Calculated properties

Crystal; Space group; System; Method; Remark; Result
spinel nickel orthogermanate; -; P on the O site (PO), site fraction 1/32; r²SCAN; -; "net spin magnetisation per cell 31 μ_B; maximum local spin moment 1.682 μ_B"
Ca2LaRuO6; Pc, monoclinic; N on the O site (NO) (site 4 of 6), site fraction 1/24; r2SCAN+D3(BJ); not the ground state; "net spin magnetisation per cell 9 μ_B; maximum local spin moment 1.786 μ_B"
anti-bixbyite trimagnesium dinitride; -; Ni on the Mg site (NiMg), site fraction 1/24; r²SCAN; -; "net spin magnetisation per cell 2 μ_B; maximum local spin moment 1.464 μ_B"
MgMn6Sn6; P6/mmm, hexagonal; Si on the Sn site (SiSn) (site 1 of 3), 16.7% Si substitution; TM; doubtful; net spin magnetisation per cell 13.08 μ_B
ordered GaSe0.5S0.5; -; As on the S site (AsS) in a sheet, site fraction 1/8; MS-B86bl; -; "net spin magnetisation per cell 1 μ_B; maximum local spin moment 0.236 μ_B"
Fe5Rh; P-3m1, trigonal; neutral Rh-site vacancy (VRh), 36-site supercell; GGA-PBEsol; doubtful; net spin magnetisation per cell 79.59 μ_B
Fr2MoAgBr6; Fm-3m, cubic; Cs on the Fr site (CsFr), site fraction 1/8; r²SCAN; -; "net spin magnetisation per cell 12 μ_B; maximum local spin moment 2.532 μ_B"
Na3CrH6; R-3, rhombohedral; Cd on the Cr site (CdCr), site fraction 1/7; optB88-vdW; doubtful: the moment doesn't fit the electron count, so bands are partly filled on this k-mesh; "net spin magnetisation per cell 18.1 μ_B; maximum local spin moment 2.896 μ_B"
CaSnN2; R-3m, rhombohedral; neutral antisite Ca on the Sn sublattice (CaSn), 28-site supercell; r²SCAN; -; "net spin magnetisation per cell 1.925 μ_B; maximum local spin moment 0.165 μ_B"
ZnAl2SeTe3; P1, triclinic; neutral antisite Se on the Al sublattice (SeAl) (site 1 of 2), 35-site supercell; r2SCAN+D3(BJ); -; "net spin magnetisation per cell 1 μ_B; maximum local spin moment 0.229 μ_B"
tavorite LiFeSO4F; P-1, triclinic; vanadium on the S site, site fraction 1/4; GGA-PBEsol; doubtful; "net spin magnetisation per cell 0.023 μ_B; maximum local spin moment 3.546 μ_B"
K2SrNiN6O12; Fm-3, cubic; neutral K-site vacancy (VK), 44-site supercell; r²SCAN; -; "net spin magnetisation per cell 2.999 μ_B; maximum local spin moment 1.189 μ_B"
zircon-type scandium orthovanadate; I41/amd, tetragonal; Pb on the Sc site (Pb_Sc), 12.5% Pb substitution; r²SCAN; -; "net spin magnetisation per cell 1 μ_B; maximum local spin moment 0.225 μ_B"
Na2ThF6; P321, trigonal; neutral Na-site vacancy (VNa), 27-site supercell; r²SCAN; -; "net spin magnetisation per cell 1 μ_B; maximum local spin moment 0.108 μ_B"
stannite copper cobalt germanium sulfide; -; Al on the Ge site (AlGe), site fraction 1/4; r2SCAN+rVV10; "not the ground state; doubtful: the moment doesn't fit the electron count, so bands are partly filled on this k-mesh"; "net spin magnetisation per cell 11.93 μ_B; maximum local spin moment 2.331 μ_B"
Li4NCl; C2/m, monoclinic; Pb on the Li site (PbLi) (6-fold site), at a (10-10) biaxial strain of -1.5% (ordered structure's axes), site fraction 1/16; GGA-PBEsol; -; "net spin magnetisation per cell 1 μ_B; maximum local spin moment 0.174 μ_B"
MgMnAu14; P4/mmm, tetragonal; neutral O in an interstitial position (O_i), 32-site supercell; r²SCAN; doubtful; net spin magnetisation per cell 9.243 μ_B
Ru2Ir9Co; P4/mmm; Ga substituting for Co, 1 in 4; r²SCAN; doubtful; "net spin magnetisation per cell 6.692 μ_B; maximum local spin moment 1.993 μ_B"
Sr2ZnS3; Pnma, orthorhombic; P on the S site (PS) (site 2 of 3), site fraction 1/24; r²SCAN; -; "net spin magnetisation per cell 1 μ_B; maximum local spin moment 0.408 μ_B"
LaBi3Fe4O12; Pm, monoclinic; neutral Bi-site vacancy (VBi) (site 3 of 3), 40-site supercell; r2SCAN+rVV10; -; "net spin magnetisation per cell 37 μ_B; maximum local spin moment 3.829 μ_B"
Cd8SSe2Te5; Pmm2, orthorhombic; neutral Cd-site vacancy (VCd) (next to 2 Se and 2 Te), 32-site supercell; Hartree-Fock; doubtful: the moment doesn't fit the electron count, so bands are partly filled on this k-mesh; "net spin magnetisation per cell 1.5 μ_B; maximum local spin moment 0.667 μ_B"
Na2ScAgCl6; R3; neutral Cl interstitial, 30-atom cell; r2SCAN+D3(BJ)-ATM; -; "net spin magnetisation per cell 1 μ_B; maximum local spin moment 0.284 μ_B"
ZrBr2I2; P-1, triclinic; neutral Cu in an interstitial position (Cu_i), 30-site supercell; rVV10; doubtful: it relaxed to a cell whose proportions differ from the given one's by over 8%; "net spin magnetisation per cell 1 μ_B; maximum local spin moment 0.260 μ_B"
HfV2O6; C2/m; Sb substituting for V, 1 in 6; GGA-PBEsol; -; "net spin magnetisation per cell 4 μ_B; maximum local spin moment 0.670 μ_B"
columbite titania; -; Cu on the Ti site (CuTi), 25% Cu substitution; LDA+U; -; "net spin magnetisation per cell 1.066 μ_B; maximum local spin moment 0.786 μ_B"
Mg3CdZn3O7; Cm, monoclinic; neutral Zn-site vacancy (VZn) (site 2 of 3), 28-site supercell; vdW-DF2; -; "net spin magnetisation per cell 2 μ_B; maximum local spin moment 0.474 μ_B"
AgInPtO4; Imma, orthorhombic; Ni on the Ag site (NiAg), site fraction 1/4; r²SCAN; doubtful: the moment doesn't fit the electron count, so bands are partly filled on this k-mesh; "net spin magnetisation per cell 1.5 μ_B; maximum local spin moment 1.512 μ_B"
CsRbTl2I4; P2/m; Pb substituting for Tl (site 1 of 2), 1 in 8; GGA-PBEsol; -; "net spin magnetisation per cell 1 μ_B; maximum local spin moment 0.414 μ_B"
CaCu3O4; Cmmm, orthorhombic; S on the O site (SO), 25% S substitution; mBEEF; doubtful: the moment doesn't fit the electron count, so bands are partly filled on this k-mesh; "net spin magnetisation per cell 0.639 μ_B; maximum local spin moment 0.398 μ_B"
alpha-manganese(II) molybdate; C2/m, monoclinic; Al on the Mn site (AlMn) (site 2 of 2), 25% Al substitution; PBEsol+U; not the ground state; "net spin magnetisation per cell 16 μ_B; maximum local spin moment 4.606 μ_B"
InAl4BAs6; P3m1, trigonal; Sn on the As site (SnAs) (site 4 of 6), site fraction 1/24; r²SCAN; doubtful: the moment doesn't fit the electron count, so bands are partly filled on this k-mesh; "net spin magnetisation per cell 0.614 μ_B; maximum local spin moment 0.115 μ_B"
CaY2Se4; P2/m, monoclinic; Bi on the Se site (BiSe) (4-fold site), site fraction 1/16; r2SCAN+D3(BJ)-ATM; -; "net spin magnetisation per cell 1 μ_B; maximum local spin moment 0.413 μ_B"